Computed values

InAlP₂ (space group P-4m2, #115), interstitial tungsten (Wᵢ) by HSE06 → closest tungsten–phosphorus distance, charge state +3 2.39 Å, closest tungsten–phosphorus distance, charge state +2 2.62 Å, closest tungsten–aluminum distance, charge state +1 2.57 Å, closest tungsten–aluminum distance, charge state 0 2.56 Å